{"compound": "amorphous mixed oxide of indium, gallium and zinc in the atomic proportions 1:1:4", "system": "Zn atom (neighbours O at 1.98, 2.02, 2.08 and 2.24 Å; nearest metal Zn at 2.96 Å; 1.9 Å from the defect) at an O vacancy (charge +1; the missing O was bonded to 3 Zn; nearest metals Zn at 1.9 Å, Zn at 1.9 Å, Zn at 2.5 Å, Zn at 3.0 Å and Zn at 3.0 Å)", "method": "DFT-r2SCAN", "remark": "a learned potential made the glass; it may ionize in a larger cell; this form is never the stable one in HSE06", "net s spin on the atom (in its PAW sphere) [electrons]": 0.036, "net p spin on the atom (in its PAW sphere) [electrons]": 0.029, "net d spin on the atom (in its PAW sphere) [electrons]": 0.006}
{"compound": "an isolated pair of neutral Ar and Rb atoms", "system": "lowest electronic state found, spin-unrestricted", "method": "scalar-relativistic r2SCAN", "expectation value of S² (0.5 Å apart)": 0.75, "expectation value of S² (0.6 Å apart)": 0.75, "expectation value of S² (0.7 Å apart)": 0.75, "expectation value of S² (0.8 Å apart)": 0.75, "expectation value of S² (0.9 Å apart)": 0.75, "expectation value of S² (1 Å apart)": 3.75}